Calculations on MnY3O6 (R-3) with r²SCAN+U yield a largest atomic moment of 4.29 μB, a magnetisation of 0.34 T and a lead of parallel spins over the best other order of 1 meV per magnetic atom.

With DFT (r2SCAN), we obtain for columbite-type Nb2MgO6 a net moment of 0.00 μB per atom.

Calculations on Pd2Te(210) (Pnma) with DFT (r2SCAN) yield a surface energy of 0.49 J/m².

Calculations on Rb3AsTeS3 (Pnma) with DFT (r2SCAN) yield a volume of 35.6 Å³ per atom.

With DFT (r2SCAN), we obtain for Y2Sc3Ni3 (R3m) a density of 5.22 g/cm³, an energy above competing phases of 99 meV/atom, a cohesive energy of 4.54 eV/atom and a states at Fermi level of 0.88 per eV per atom.

Calculations on the (100) surface of Th2COTe (Cccm) with r²SCAN+rVV10 yield an ionization potential of 5.42 eV.

With r²SCAN+U, we obtain for AlRuVO5 (P21/c) a net moment of 0.19 μB per atom.

With the learned potential PET-OMATPES, at its own relaxed structure and not DFT's, we obtain for Ni5Hf2N (Pm) a volume in a learned potential, at its own relaxed structure of 11.96 Å³ per atom, a formation energy in a learned potential, at its own relaxed structures of -0.680 eV per atom and an energy above rivals in a learned potential, at its own relaxed structures of 74 meV per atom.

With G₀W₀@r²SCAN, we obtain for Mg2LiSi4N7 (P2_1) a computed least direct gap by G0W0 with spin-orbit coupling of 6.48 eV and a computed excess of the least direct gap over the band gap by G0W0 with spin-orbit coupling of 0.13 eV.

With DFT (r2SCAN), we obtain for Co2Nb2BaAs4 (Amm2) an energy of formation of -0.59 eV per atom.

With r²SCAN+rVV10, we obtain for TiSiOF6 (R3m) a volume of 14.2 Å³ per atom.

With DFT (r2SCAN), we obtain for the (101) surface of FeGa (P4/mmm) a surface energy of 1.22 J/m².